{"formula": "a-InGaZnO4 model prepared by cooling at 3 K/ps", "case": "O atom (bonded to 1 In, 1 Ga and 1 Zn; 2.97 Å from the defect) at an O vacancy (charge 0; the missing O was bonded to 2 In and 1 Zn; nearest metals Zn at 1.6 Å, In at 1.9 Å, In at 1.9 Å, Ga at 3.3 Å and Zn at 3.6 Å)", "xc": "DFT (r2SCAN)", "remark": "such values missed their lab check; a learned potential made the glass", "quadrupole coupling C_Q of ¹⁷O [MHz]": 5.64, "field-gradient asymmetry η": 0.22}
{"formula": "amorphous gallium-zinc oxide (1:1 Ga:Zn)", "case": "O atom (bonded to 1 Ga and 2 Zn; 3.01 Å from the defect) at interstitial H (charge -1; as a hydroxyl; nearest metals Ga at 2.3 Å, Zn at 2.5 Å, Zn at 2.8 Å, Zn at 2.9 Å and Zn at 3.0 Å)", "xc": "HSE06 on r²SCAN geometries", "remark": "such values missed their lab check; a learned potential made the glass; metals trap two of the electrons, and in HSE06 such forms are almost never as stable as charge +1; includes a lasting rearrangement of the glass", "quadrupole coupling C_Q of ¹⁷O [MHz]": 5.15}
{"formula": "amorphous mixed oxide of indium, gallium and zinc in the atomic proportions 1:3:2", "case": "O atom (bonded to 1 In and 3 Zn at 1.94 to 2.17 Å), pristine structure from quench run 1", "xc": "HSE06 on r²SCAN geometries", "remark": "such values missed their lab check; a learned potential made the glass", "quadrupole coupling C_Q of ¹⁷O [MHz]": 1.51}
{"formula": "amorphous mixed oxide of indium, gallium and zinc in the atomic proportions 1:2:1", "case": "O atom (neighbours Ga at 1.87 Å (which has 5 O), Zn at 1.97 Å (3 O), Zn at 2.04 Å (4 O), In at 2.40 Å (6 O); 2.4 Å from the defect) at an O vacancy (charge 0; the missing O was bonded to 1 Ga and 3 Zn; nearest metals Zn at 1.5 Å, Zn at 1.6 Å, Zn at 1.6 Å, Ga at 2.7 Å and In at 3.5 Å)", "xc": "DFT (r2SCAN)", "remark": "such values missed their lab check; a learned potential made the glass", "quadrupole coupling C_Q of ¹⁷O [MHz]": 2.90, "field-gradient asymmetry η": 0.23}